Computed values

Crystal, Symmetry, Theory, Remark, Enthalpy of mixing ΔH_mix from the P-31m end members Pt2PdTe6 and Pt2PdSe6 [meV/atom]
PdPt2Te3Se3, P31m, r²SCAN, doubtful: it includes the strain energy of another functional's geometry, 10.23